First-principles data

a-InGaZnO4 obtained at a quenching rate of 270 K ps⁻¹, In atom (bonded to 5 O at 2.04 to 2.24 Å) (the lower in coupling of 2 such), defect-free, quenched sample 3 by r2SCAN with semicore states (remark: such values missed their lab check, which had only other elements; a learned potential made the glass) => quadrupole coupling C_Q of ¹¹⁵In -253 MHz